{"compound": "CaIn2Cl4", "space_group": "Pbam", "method": "DFT (r2SCAN)", "G-modulus [GPa]": 8, "Young's modulus [GPa]": 19}
{"compound": "zinc aluminate spinel", "method": "DFT (r2SCAN)", "G-modulus [GPa]": 110, "Young's modulus [GPa]": 282, "lab value": "shear modulus = 95.1 GPa (gahnite, Voigt-Reuss-Hill average, Brillouin scattering), Young's modulus = 242 GPa (spinel, ceramic, fully dense)"}
{"compound": "NdFeSi", "space_group": "P4/nmm", "method": "DFT (PBEsol)", "G-modulus [GPa]": 49, "Young's modulus [GPa]": 123}
{"compound": "Ba2Mg3H10", "space_group": "C2/m", "method": "r2SCAN+rVV10", "G-modulus [GPa]": 29, "Young's modulus [GPa]": 71}
{"compound": "Cs2SiO2(OH)2", "space_group": "P-1", "method": "DFT (r2SCAN)", "G-modulus [GPa]": 6, "Young's modulus [GPa]": 18}
{"compound": "Sr4Nb4O11", "space_group": "P4/mmm", "method": "DFT (r2SCAN)", "G-modulus [GPa]": 83, "Young's modulus [GPa]": 214}
{"compound": "Ti5Fe3", "space_group": "Immm", "method": "DFT (r2SCAN)", "G-modulus [GPa]": 74, "Young's modulus [GPa]": 174}
{"compound": "Sr3OTe2", "space_group": "Pnma", "method": "DFT (r2SCAN)", "G-modulus [GPa]": 23, "Young's modulus [GPa]": 57}
{"compound": "Fe3Al2B2", "space_group": "Cmmm", "method": "DFT (r2SCAN)", "G-modulus [GPa]": 123, "Young's modulus [GPa]": 299}
{"compound": "NaMgAs", "space_group": "F-43m", "method": "DFT (r2SCAN)", "G-modulus [GPa]": 30, "Young's modulus [GPa]": 74}
{"compound": "TlNbSe2", "space_group": "P-6m2", "method": "DFT (r2SCAN)", "G-modulus [GPa]": 32, "Young's modulus [GPa]": 82}
{"compound": "LiSrGe2", "space_group": "Pnma", "method": "DFT (r2SCAN)", "G-modulus [GPa]": 32, "Young's modulus [GPa]": 76}
{"compound": "FeGaSi", "space_group": "Fddd", "method": "DFT (r2SCAN)", "G-modulus [GPa]": 63, "Young's modulus [GPa]": 164}
{"compound": "NaV4O8", "space_group": "Cm", "method": "r2SCAN+U", "G-modulus [GPa]": 46, "Young's modulus [GPa]": 120}
{"compound": "BaSr4O5", "space_group": "C2/m", "method": "r2SCAN+rVV10", "G-modulus [GPa]": 54, "Young's modulus [GPa]": 136}
{"compound": "Ac2IrBr", "space_group": "R-3m", "method": "DFT (r2SCAN)", "G-modulus [GPa]": 20, "Young's modulus [GPa]": 53}